Simulation summary

formula	system	method	remark	folding-corrected band slope dE/dk at the Fermi surface relative to the undoped band's	spectral weight of the unfolded band at the Fermi surface [%]	Mg character of the band at the Fermi surface [%]	projected weight of the undoped band on the atom to be replaced, at the Fermi surface [%]
magnesium-doped GaP (F-43m) with a dopant concentration of 7.7×10²⁰ atoms/cm³ (3.12% of the gallium replaced)	non-SOC calculation, ordered array of neutral impurities, host at its undoped r2SCAN lattice constants	HSE06 on r2SCAN geometries	not checked against measurements	0.96	93	0.7	0.8